First-principles data

Crystal, Symmetry, Case, Functional, Remark, Result
rhombohedral PbB₂HfO₆, R-3, -, r²SCAN+rVV10, -, hole effective mass mh* harmonically averaged over directions 1.606 m0
monoclinic V₄Ni, C2/m, +3% biaxial strain parallel to (001), GGA-PBEsol, -, calculated band gap 0.00 eV
Ta2Nb2CN, P3m1, +2% biaxial strain in the (11-20) plane, AM05, -, calculated band gap 0.00 eV
BeCd2STe2, P63mc, -, r²SCAN, -, formation energy -0.59 eV per atom
monoclinic Mg₂Cd₂Hg₂TeS₅, C2, +3% strain applied along the [010] axis, r²SCAN, -, lowest zone-center optical phonon frequency (negative if imaginary) 18.37 cm-1
Zn3CdAt8, P-3m1, -, HSE06+D3, -, theoretical density 7.534 g/cm3; ⟨dNN⟩ 2.958 Å; a-axis lattice constant 8.439 Å; c 7.106 Å; average distance d_avg from Cd to the 6 nearest atoms 3.044 Å; average distance d_avg from Zn to the 6 nearest atoms 2.950 Å
Al4N3P, P-43m, -, r²SCAN, doubtful: the gap is so narrow that the bands may be crossed or inverted, calculated band gap 0.11 eV
IBr, P21/c, at 4 GPa, BEEF-vdW, -, average volume per atom 32.3 Å3/atom